DFT results

1. Ta$_{3}$AlC$_{2}$ (space group P6$_{3}$/mmc), substitutional Zr on the Ta site (3-fold site), 1 in 24: HSE06 energy of substitution -0.25 eV
2. Ti5NbC2N4 (space group P3m1), neutral C vacancy (site 2 of 2), 48-atom cell, from the pure elements: PBEsol formation energy E$_{f}$ 1.04 eV
3. IrRhZnSi (space group F$\bar{4}$3m): r²SCAN+D3(BJ)+SOC atomic volume 12.8 A^3/atom
4. MnCo$_{5}$Zn$_{2}$ (space group I4/mmm): SevenNet-l3i5 (machine-learned potential) wavenumber of the lowest-lying optical phonon at the Brillouin zone centre (negative if imaginary) 59.79 1/cm